cubic BaIn2Mg (Fm-3m) by r2SCAN -> volume per atom 30 Å³ per atom